The reaction Si-O + HBr → Si-Br + H-O of one molecule with one Si-O bond in p-OSG (SiCOH) with 2 CH3 per 3 Si (cell composition Si27C18O45H54) (one site picked for a low-lying TS, d(Si–O) = 1.64 Å, ∠Si–O–Si = 128°, attacked Si bound to 3 O + 1 C, leaving O to 2 Si) was studied in transition-state theory on r2SCAN+rVV10 (remark: not checked against measurements; the glass is a bond-switching model; rough, as the saddle's unstable mode wasn't resolved; no tunnelling or back reaction), where its log₁₀(k_0/s⁻¹) at 25 °C, with the zero-point term absorbed into the prefactor k_0 equals 10.7, its log10 of the rate constant in s⁻¹ from the pre-reaction complex at 400 °C equals 3.1, its log₁₀ of the pseudo-first-order rate constant per bond in s⁻¹, in equilibrium with gas at 1 bar and 400 °C equals -1.5, its log₁₀(k_0/s⁻¹) at 400 °C, with the zero-point term absorbed into the prefactor k_0 equals 11.2, its log10 of the rate constant in s⁻¹ from the pre-reaction complex at 900 °C equals 6.6 and its log₁₀ of the pseudo-first-order rate constant per bond in s⁻¹, in equilibrium with gas at 1 bar and 900 °C equals 1.3.